Q: What does r2SCAN+rVV10 give for the reaction OH* + Hthd → thd* + H2O (Hthd = 2,2,6,6-tetramethyl-3,5-heptanedione (enol)) on a-SiO2 slab with 4.1 surface OH per nm² (1.45 nm² surface unit cell) (remark: one patch of a glass that a learned potential made; the slab has a lower form)?
A: The length of the new Si-O bond in the product is 1.62 Å.